Simulation summary

DFT-HSE06 gives free-standing 2H-phase WS2 monolayer with one S atom replaced by CH3 (remark: the same atoms are lower as another defect; a lower bound, as the guest's own compounds aren't counted; not checked against measurements) a formation energy when neutral (W-rich, with C from graphite and H from H2 gas) of 2.00 eV and a formation energy when neutral (S-rich, with C from graphite and H from H2 gas) of 3.37 eV.

rev-vdW-DF2 predicts that an isolated F adatom on free-standing single-layer antimonene (β phase) (remark: not checked against measurements) has a formation energy when neutral (from F2 gas) of -2.26 eV.

rev-vdW-DF2 gives substitutional Rh on the Pd site in a freestanding pentagonal PdSe2 monolayer (remark: not checked against measurements) a formation energy when neutral (from fcc Rh and fcc Pd) of 0.87 eV.

DFT-HSE06 predicts that SH on Se's site in free-standing monolayer 1T-PtSe2 (remark: a hybrid suits the metal reservoir poorly; a lower bound, as the guest's own compounds aren't counted; not checked against measurements) has a formation energy when neutral (Pt-rich, with S from α-S and H from H2 gas) of -0.04 eV and a formation energy when neutral (Se-rich, with S from α-S and H from H2 gas) of 0.73 eV.

rev-vdW-DF2 gives Mo-substitutional Au in freestanding ML 2H-MoS2 (remark: a lower bound, as the guest's own compounds aren't counted; not checked against measurements) a formation energy when neutral (Mo-rich, with Au from fcc Au) of 6.92 eV and a formation energy when neutral (S-rich, with Au from fcc Au) of 4.24 eV.

DFT-HSE06 gives a vacancy of Te beside a vacancy of Te across the layer in free-standing monolayer 2H-MoTe2 (remark: not checked against measurements) a formation energy when neutral (from solid Te) of 4.38 eV, a formation energy when neutral (Mo-rich) of 3.38 eV and a formation energy when neutral (Te-rich) of 4.38 eV.

r²SCAN+rVV10 predicts that vanadium incorporated in place of hafnium in a single 1T-HfS2 layer in vacuum (remark: not checked against measurements) has a formation energy when neutral (from bcc V and hcp Hf) of 2.95 eV.

rev-vdW-DF2 gives Co on Mo's site in free-standing monolayer 2H-MoSe2 (remark: a lower bound, as the guest's own compounds aren't counted; not checked against measurements) a formation energy when neutral (Mo-rich, with Co from hcp Co) of 3.20 eV and a formation energy when neutral (Se-rich, with Co from hcp Co) of 1.35 eV.

DFT-HSE06 predicts that F adsorbed on free-standing single-layer 2H-WSe2 (remark: not checked against measurements) has a formation energy when neutral (from F2 gas) of -0.40 eV.

DFT-HSE06 gives monolayer puckered GeS (free-standing) containing P_S (remark: not checked against measurements) a formation energy when neutral (from black P and α-S) of 1.77 eV.

DFT-HSE06 predicts that Ta on Zr's site beside an adatom of H in free-standing monolayer 1T-ZrS2 (remark: a lower bound, as the guest's own compounds aren't counted; not checked against measurements) has a formation energy when neutral (Zr-rich, with Ta from bcc Ta and H from H2 gas) of 2.82 eV and a formation energy when neutral (S-rich, with Ta from bcc Ta and H from H2 gas) of -2.47 eV.

r²SCAN+rVV10 predicts that Si on an outer site of N in free-standing monolayer WSi2N4 (remark: depends on the cell's size; not checked against measurements) has a formation energy when neutral (from diamond-structure Si and N2 gas) of 5.39 eV.

rev-vdW-DF2 gives S-site I in free-standing 1T-SnS2 single layer (remark: a carrier spreads over the cell; not checked against measurements) a formation energy when neutral (from solid I and α-S) of 0.60 eV.

r²SCAN+rVV10 predicts that ZrNCl (β form, freestanding monolayer) with N in place of one Cl atom (remark: not checked against measurements) has a formation energy when neutral (from N2 gas and Cl2 gas) of 4.86 eV.

DFT-HSE06 gives Se-site As in free-standing InSe single layer (remark: not checked against measurements) a formation energy when neutral (from solid As and solid Se) of 1.90 eV.

DFT-HSE06 gives an adatom of H on the Se face on free-standing monolayer WSSe (Janus 2H) (remark: the same atoms are lower as another defect; not checked against measurements) a formation energy when neutral (from H2 gas) of 2.06 eV.

rev-vdW-DF2 gives S-site P in free-standing GaS single layer (remark: not checked against measurements) a formation energy when neutral (from black P and α-S) of 1.98 eV.

rev-vdW-DF2 predicts that substrate-free 1L h-BN with one adsorbed In atom (remark: not checked against measurements) has a formation energy when neutral (from solid In) of 2.13 eV.

DFT-HSE06 predicts that a vacancy of P beside a vacancy of P across the layer in free-standing monolayer phosphorene (remark: depends on the cell's size; not checked against measurements) has a formation energy when neutral (from black P) of 2.39 eV and a formation energy when neutral (with P from the monolayer itself) of 2.41 eV.

r²SCAN+rVV10 gives monolayer puckered SnSe (free-standing) containing Bi_Se (remark: a lower bound, as the guest's own compounds aren't counted; not checked against measurements) a formation energy when neutral (Sn-rich, with Bi from solid Bi) of 1.31 eV and a formation energy when neutral (Se-rich, with Bi from solid Bi) of 1.96 eV.

r²SCAN+rVV10 gives Zr-site Ta in free-standing 1T-ZrSe2 single layer (remark: a lower bound, as the guest's own compounds aren't counted; not checked against measurements) a formation energy when neutral (Zr-rich, with Ta from bcc Ta) of 2.38 eV and a formation energy when neutral (Se-rich, with Ta from bcc Ta) of -2.11 eV.

rev-vdW-DF2 predicts that free-standing single layer of TiS3 with one Ti atom missing (remark: the same atoms are lower as another defect; not checked against measurements) has a formation energy when neutral (from hcp Ti) of 6.10 eV, a formation energy when neutral (Ti-rich) of 6.10 eV and a formation energy when neutral (S-rich) of 1.94 eV.

DFT-HSE06 gives H on S's site in free-standing monolayer 1T-PtS2 (remark: a hybrid suits the metal reservoir poorly; not checked against measurements) a formation energy when neutral (from H2 gas and α-S) of 1.98 eV.